Simulation summary

Calculations on Cs2MgI4 [I4/mmm] with vdW-DF-C09 yield a hole mass (harmonic mean over directions) of 1.095 m_e.
Calculations on SrBaNI [P-6m2] with DFT-PBEsol (remark: doubtful) yield a hole mass (harmonic mean over directions) of 2.987 m_e.
With TASK, we obtain for Ga2BAlN3P [Pm] a hole mass (harmonic mean over directions) of 0.414 m_e.
Calculations on PbB2Se3S [C2] with DFT-PBEsol yield a hole mass (harmonic mean over directions) of 0.420 m_e, a shear modulus (Hill average) of 24.28 GPa, a Young's modulus (Hill average) of 62.06 GPa, a highest zone-centre vibration of the computed cell of 727.4 cm⁻¹, an energy of mixing from PbB2Se4 and PbB2S4 in the I422 structure of 2.987 meV/atom and a Poisson's ratio (Hill average) of 0.278.
With rMS-RPBEl, we obtain for MgCd2ZnS2O2 [Pm] a hole mass (harmonic mean over directions) of 0.535 m_e.
Calculations on CaZnPH [R-3m] with rev-vdW-DF2 yield a hole mass (harmonic mean over directions) of 0.250 m_e, a shear modulus (Hill average) of 46.73 GPa, a Young's modulus (Hill average) of 112.0 GPa, an elastic constant C11 of 134.7 GPa and an elastic constant C12 of 36.26 GPa.
With r²SCAN+rVV10, we obtain for TlInF2 [Imma] (remark: doubtful) a hole mass (harmonic mean over directions) of 0.996 m_e.
With DFT-PBEsol, we obtain for CaNa2SiSTe3 [Cm] a hole mass (harmonic mean over directions) of 0.505 m_e, a shear modulus (Hill average) of 7.68 GPa, a Young's modulus (Hill average) of 20.89 GPa, a Poisson's ratio (Hill average) of 0.359 and a longitudinal speed of sound in a polycrystal of 2.957 km/s.
Calculations on Cs2KYNb2O8 [P3m1] with mTASK (remark: doubtful) yield a hole mass (harmonic mean over directions) of 3.999 m_e.
With DFT (LDA), we obtain for Al4GaP3Se3 [Pmm2] a hole mass (harmonic mean over directions) of 0.686 m_e and an energy of mixing from Ga5P3Se3 and Al5P3Se3 in the Pmm2 structure of -7.466 meV/atom.
Calculations on Ca6STeSe4 [C2/m] with DFT-PBEsol yield a hole mass (harmonic mean over directions) of 0.407 m_e, a shear modulus (Hill average) of 33.63 GPa, a Young's modulus (Hill average) of 82.64 GPa, a Poisson's ratio (Hill average) of 0.229 and a longitudinal speed of sound in a polycrystal of 4.982 km/s.
With DFT-PBEsol, we obtain for GaAl2P2Sb [I-4m2] a hole mass (harmonic mean over directions) of 0.224 m_e, a shear modulus (Hill average) of 39.64 GPa, a Young's modulus (Hill average) of 100.6 GPa, an elastic constant C11 of 134.4 GPa and an elastic constant C12 of 29.08 GPa.
With rMGGAC, we obtain for ZrAuAl [F-43m] a hole mass (harmonic mean over directions) of 0.295 m_e.
With DFT-PBEsol, we obtain for NaLiSrSiO4 [I-4] a hole mass (harmonic mean over directions) of 5.212 m_e, a shear modulus (Hill average) of 45.34 GPa, a Young's modulus (Hill average) of 116.0 GPa, a highest zone-centre vibration of the computed cell of 852.9 cm⁻¹, an energy of mixing from Li2SrSiO4 and Na2SrSiO4 in the I-42m structure of -12.05 meV/atom and a Poisson's ratio (Hill average) of 0.279.
With DFT-PBEsol, we obtain for Y2W2S9 [P-1] (remark: doubtful) a hole mass (harmonic mean over directions) of 1.331 m_e.
Calculations on IrGaS [Pmn21] with DFT-PBEsol yield a hole mass (harmonic mean over directions) of 0.305 m_e, a shear modulus (Hill average) of 90.15 GPa, a Young's modulus (Hill average) of 225.9 GPa, a Poisson's ratio (Hill average) of 0.253 and a longitudinal speed of sound in a polycrystal of 5.171 km/s.
With DFT-PBEsol, we obtain for Y2Se3 [C2/c] a hole mass (harmonic mean over directions) of 0.387 m_e, a shear modulus (Hill average) of 28.40 GPa, a Young's modulus (Hill average) of 70.99 GPa, a Poisson's ratio (Hill average) of 0.250, a longitudinal speed of sound in a polycrystal of 4.146 km/s and a transverse speed of sound in a polycrystal of 2.394 km/s.
With DFT-r2SCAN, we obtain for Li2MgCl4 [Cmmm] (remark: doubtful) a hole mass (harmonic mean over directions) of 1.532 m_e.
Calculations on Tl2AsF5 [I4mm] with SCAN+rVV10 yield a hole mass (harmonic mean over directions) of 3.465 m_e.
Calculations on AuSbS2 [P-1] with DFT-PBEsol yield a hole mass (harmonic mean over directions) of 0.398 m_e, a shear modulus (Hill average) of 9.55 GPa, a Young's modulus (Hill average) of 24.67 GPa, a Poisson's ratio (Hill average) of 0.292, a longitudinal speed of sound in a polycrystal of 2.274 km/s and a transverse speed of sound in a polycrystal of 1.232 km/s.
With r²SCAN+D3(BJ), we obtain for Sc2WN4 [Fddd] a hole mass (harmonic mean over directions) of 0.937 m_e.
With DFT-r2SCAN, we obtain for Ca3BeN2O [P4/mmm] a hole mass (harmonic mean over directions) of 0.753 m_e.
With r²SCAN+D3(BJ), we obtain for Sr5CaGa4As8 [C2] a hole mass (harmonic mean over directions) of 0.266 m_e and an energy of mixing from Ca3Ga2As4 and Sr3Ga2As4 in the C2/c structure of -7.716 meV/atom.
Calculations on SrPb4Se2S3 [Immm] with GAM yield a hole mass (harmonic mean over directions) of 0.253 m_e and an energy of mixing from SrPb4Se5 and SrPb4S5 in the Immm structure of 20.24 meV/atom.